{"compound": "cubic diamond (carbon)", "system": "zirconium substitutional, charge +1, spin 1/2, about Cs symmetry, nucleus: C with 4 C at 1.51 to 1.55 Å, 2.21 Å from the atom with the most spin, mean of 2 alike", "method": "HSE06 hybrid DFT", "¹³C hyperfine tensor eigenvalue with the smallest absolute value [MHz]": 21.6, "¹³C hyperfine tensor eigenvalue with the second-largest absolute value [MHz]": 21.7, "largest-magnitude principal value of the ¹³C hyperfine tensor [MHz]": 35.5, "core polarisation term of the ¹³C isotropic HFCC [MHz]": -4.26}
{"compound": "4H-carborundum", "space_group": "#186", "system": "magnesium incorporated on the silicon sublattice complexed with phosphorus incorporated on the carbon sublattice, 4H polytype, charge +2, spin 3/2, on the quasi-cubic site of C and the quasi-cubic site of Si, about C3v symmetry, nucleus: C with 4 Si at 1.85 to 1.89 Å, 2.97 Å from the atom with the most spin, mean of 6 alike", "method": "HSE06 hybrid DFT", "¹³C hyperfine tensor eigenvalue with the smallest absolute value [MHz]": 0.28, "¹³C hyperfine tensor eigenvalue with the second-largest absolute value [MHz]": 0.39, "largest-magnitude principal value of the ¹³C hyperfine tensor [MHz]": 2.93, "core polarisation term of the ¹³C isotropic HFCC [MHz]": -0.82}